Simulation summary

NiSiSe [Pca21], (010) surface, 11.4 Å film by HISS → ionisation energy 5.79 eV
YHOSe [P2₁/m], (010) facet, 17.8 Å film by HSE → ionisation energy 5.27 eV
YHBrI, neutral vacancy on the H sublattice (V_H) in a sheet, 36-atom cell by HSE (remark: doubtful) → ionisation energy 4.33 eV
RuBa₂O₂Se₂ [C2/m], (010) facet, 10.0 Å film by HSE12s → ionisation energy 3.37 eV
Hf3Zr2S4Se6 [Cm], sheet, 1 layer by sX-LDA (remark: doubtful) → ionisation energy 6.42 eV
SrO₄Cl₂ [Ccce], two-dimensional structure, 2 layers by HSE06+D3 → ionisation energy 5.63 eV
InGeO₃ [P3̄1m], (101̄0) facet, 9.2 Å film by LDA → ionisation energy 5.85 eV
Zr2PtGe2 [P4/mbm], (100) surface, 6.5 Å film by r²SCAN → ionisation energy 3.81 eV
Ag₂ClBr [Fmm2], (100) facet, 16.8 Å film by N12-SX → ionisation energy 6.66 eV
La₄N₂SSe₂ [C2/m], (010) facet, 6.0 Å film by GAM → ionisation energy 3.27 eV
Zn5S2SeTe2 [Cm], (010) surface, 8.1 Å film by GGA-PBEsol → ionisation energy 5.59 eV
HgBeS₂ [I4̄2d], (110) facet, 5.8 Å film by TASK → ionisation energy 6.48 eV
Pb₂SeTe [I4₁/amd], (100) facet, 9.4 Å film by LDA → ionisation energy 4.59 eV
Zn₃Mg₂Se₅ [I4̄m2], (100) facet, 8.1 Å film by WC → ionisation energy 5.93 eV
ZnLiFrPo₂ [I4̄m2], (100) facet, 4.6 Å film by GGA-PBEsol → ionisation energy 4.41 eV
ScSeS [P1̄], (100) facet, 7.4 Å film by r²SCAN → ionisation energy 4.70 eV
SrPbSe2 [P4/mmm], (110) surface, 15.4 Å film by r²SCAN+SOC → ionisation energy 4.37 eV
GeSi3 [Pmmn], (001) surface, 16.4 Å film, hydrogen-capped by r²SCAN → ionisation energy 4.89 eV
GaInTe₃ [C2], (100) facet, 6.4 Å film by MS1 → ionisation energy 5.47 eV
Ga2PSb [P3m1], (11-20) surface, 8.1 Å film by GGA-PBEsol → ionisation energy 4.96 eV
K2Pd3Te4 [Fmmm], (001) surface, 13.5 Å film by GGA-PBEsol → ionisation energy 3.48 eV
Cd5S3Se2 [Imm2], (100) surface, 8.4 Å film by PBEsol+D3(BJ) → ionisation energy 5.86 eV
SnPb₃Se₄ [I4/mmm], (100) facet, 12.1 Å film by GGA-PBEsol → ionisation energy 4.20 eV
Sc2Zr2O7 [C2/m], (110) surface, 10.6 Å film by mTASK → ionisation energy 6.82 eV
AgCsBr₂, (100) surface slab, about 10 Å thick, with Au for the outermost Ag by PBEsol+D3(BJ) → ionisation energy 5.57 eV
Sn₂HfSe₆ [P3̄1m], two-dimensional structure, 1 layer by r²SCAN+D3(BJ) → ionisation energy 6.43 eV
BaH4O2Br2 [C2/c], (001) surface, 3.8 Å film by r²SCAN → ionisation energy 6.51 eV
Ta₂MnF₁₂, neutral vacancy on the F sublattice (V_F) (site 6 of 6) in a sheet, 30-atom cell by r²SCAN+rVV10 → ionisation energy 5.77 eV
SnIn₂O₅ [Cmcm], (001) facet, 15.7 Å film by GGA-PBEsol → ionisation energy 6.75 eV
SnCoY [Pnma], (100) facet, 3.6 Å film by HISS+SOC (remark: doubtful: this k-mesh is coarse for a metal) → ionisation energy 3.77 eV
Al₂InAs₂Sb [I4̄m2], (100) facet, 8.5 Å film by GGA-PBEsol → ionisation energy 4.93 eV
Na₃BrI₂ [I4/mmm], (110) facet, 15.7 Å film by r²SCAN → ionisation energy 6.30 eV